r2SCAN with half a core hole gives an O atom (neighbours Ga at 1.86 Å (which has 4 O), Zn at 1.99 Å (4 O), In at 2.13 Å (5 O); 1.7 Å from the defect) at an O vacancy (charge +2; the missing O was bonded to 1 In, 1 Ga and 1 Zn; nearest metals Zn at 2.0 Å, In at 2.3 Å, Ga at 2.9 Å, Zn at 3.2 Å and Ga at 3.3 Å) in amorphous InGaZnO4 of low density (4.75 g/cm³) (1 eV broadening, energy scale calibrated to ZnO's measured peak) (remark: not checked against measurements; a learned potential made the glass) a peak absorption cross section at the oxygen K edge (1st peak out of 3) of 1.19 Mb, an O K-edge XAS peak cross-section (peak 2 of 3) of 0.65 Mb and a σ<sub>abs</sub> at the 3rd of 3 O K-edge peaks of 0.53 Mb.

r2SCAN with a full core hole gives an O atom (neighbours Ga at 1.89 Å (which has 4 O), In at 2.14 Å (6 O), In at 2.18 Å (5 O), In at 2.47 Å (6 O)) in a-In–Ga–Zn–O with cation ratio In:Ga:Zn = 1:2:1 (undefected host, quenched structure no. 4, broadening width 1 eV, energies corrected to reproduce the experimental peak in ZnO) (remark: not checked against measurements; a learned potential made the glass) a peak absorption cross section at the oxygen K edge (1st peak out of 2) of 1.04 Mb and an O K-edge XAS peak cross-section (peak 2 of 2) of 0.99 Mb.

r2SCAN with half a core hole predicts that an O atom (neighbours In at 2.07 Å (which has 5 O), In at 2.08 Å (6 O), In at 2.09 Å (5 O)) in amorphous In2O3 (defect-free, quenched sample 2, 1 eV broadening, energy scale calibrated to ZnO's measured peak) (remark: not checked against measurements; a learned potential made the glass) has a peak absorption cross section at the oxygen K edge (1st peak out of 2) of 0.97 Mb and an O K-edge XAS peak cross-section (peak 2 of 2) of 1.10 Mb.

r2SCAN with half a core hole predicts that an O atom (neighbours Zn at 1.97 Å (which has 4 O), Zn at 2.00 Å (4 O), Zn at 2.07 Å (4 O), In at 2.09 Å (5 O)) in a-In–Ga–Zn–O with cation ratio In:Ga:Zn = 1:3:2 (undefected host, quenched structure no. 4, broadening width 1 eV, energies corrected to reproduce the experimental peak in ZnO) (remark: not checked against measurements; a learned potential made the glass) has a peak absorption cross section at the oxygen K edge (1st peak out of 3) of 0.98 Mb, an O K-edge XAS peak cross-section (peak 2 of 3) of 1.15 Mb and a σ<sub>abs</sub> at the 3rd of 3 O K-edge peaks of 0.46 Mb.

r2SCAN with half a core hole predicts that an O atom (neighbours Zn at 1.96 Å (which has 4 O), In at 2.10 Å (6 O), In at 2.12 Å (5 O), In at 2.30 Å (6 O)) in a-In–Ga–Zn–O with cation ratio In:Ga:Zn = 2:1:1 (undefected host, quenched structure no. 4, broadening width 1 eV, energies corrected to reproduce the experimental peak in ZnO) (remark: not checked against measurements; a learned potential made the glass) has a peak absorption cross section at the oxygen K edge (1st peak out of 4) of 0.97 Mb, an O K-edge XAS peak cross-section (peak 2 of 4) of 0.95 Mb, a σ<sub>abs</sub> at the 3rd of 4 O K-edge peaks of 0.98 Mb and an O K-edge NEXAFS peak height (absolute cross section, 4th of 4 peaks) of 0.40 Mb.

r2SCAN with a full core hole predicts that an O atom (neighbours Ga at 1.86 Å (which has 4 O), Zn at 1.98 Å (4 O), In at 2.19 Å (6 O), In at 2.21 Å (5 O); 3.99 Å from the defect) at an O vacancy (charge 0; the missing O was bonded to 3 In and 1 Zn; nearest metals In at 1.7 Å, In at 1.9 Å, Zn at 2.2 Å, In at 2.7 Å and In at 3.5 Å) in a-In–Ga–Zn–O with cation ratio In:Ga:Zn = 5:1:3 (broadening width 1 eV, energies corrected to reproduce the experimental peak in ZnO) (remark: not checked against measurements; a learned potential made the glass) has a peak absorption cross section at the oxygen K edge (1st peak out of 2) of 1.10 Mb and an O K-edge XAS peak cross-section (peak 2 of 2) of 0.51 Mb.

LAK with a full core hole on r2SCAN geometries predicts that an O atom (of a hydroxyl; neighbours Ga at 1.87 Å (which has 4 O), Zn at 1.93 Å (4 O); H at 1.012 Å; 1.01 Å from the defect) at interstitial H (charge +1; as a hydroxyl; nearest metals Zn at 2.3 Å, Ga at 2.4 Å, Ga at 2.7 Å, Zn at 2.9 Å and Zn at 3.1 Å) in amorphous In-Ga-Zn oxide (In:Ga:Zn = 1:1:2) (1 eV broadening, energy scale calibrated to ZnO's measured peak) (remark: not checked against measurements; a learned potential made the glass; includes a lasting rearrangement of the glass) has a peak absorption cross section at the oxygen K edge (1st peak out of 2) of 0.95 Mb and an O K-edge XAS peak cross-section (peak 2 of 2) of 1.28 Mb.

r2SCAN with half a core hole gives an O atom (of a hydroxyl; neighbours Ga at 1.94 Å (which has 5 O), In at 2.18 Å (6 O), In at 2.54 Å (6 O); H at 1.022 Å; 1.02 Å from the defect) at interstitial H (charge +1; as a hydroxyl; nearest metals Ga at 2.4 Å, Ga at 2.5 Å, In at 2.5 Å, In at 2.6 Å and Ga at 3.1 Å) in amorphous oxide of In and Ga in the atomic ratio 1:1 (broadening width 1 eV, energies corrected to reproduce the experimental peak in ZnO) (remark: not checked against measurements; a learned potential made the glass) a peak absorption cross section at the oxygen K edge (1st peak out of 2) of 0.99 Mb and an O K-edge XAS peak cross-section (peak 2 of 2) of 1.44 Mb.

LAK with a full core hole on r2SCAN geometries gives an O atom (neighbours Zn at 2.05 Å (which has 4 O), In at 2.08 Å (5 O), In at 2.17 Å (6 O), In at 2.18 Å (6 O)) in a-In–Ga–Zn–O with cation ratio In:Ga:Zn = 5:1:6 (undefected host, quenched structure no. 1, broadening width 1 eV, energies corrected to reproduce the experimental peak in ZnO) (remark: not checked against measurements; a learned potential made the glass) a peak absorption cross section at the oxygen K edge (1st peak out of 2) of 0.87 Mb and an O K-edge XAS peak cross-section (peak 2 of 2) of 0.96 Mb.

r2SCAN with a full core hole gives an O atom (neighbours Zn at 2.02 Å (which has 4 O), Zn at 2.03 Å (4 O), In at 2.19 Å (6 O), In at 2.19 Å (6 O)) in amorphous In-Ga-Zn oxide (In:Ga:Zn = 2:1:2) (defect-free, quenched sample 2, 1 eV broadening, energy scale calibrated to ZnO's measured peak) (remark: not checked against measurements; a learned potential made the glass) a peak absorption cross section at the oxygen K edge (1st peak out of 3) of 1.24 Mb, an O K-edge XAS peak cross-section (peak 2 of 3) of 0.78 Mb and a σ<sub>abs</sub> at the 3rd of 3 O K-edge peaks of 0.48 Mb.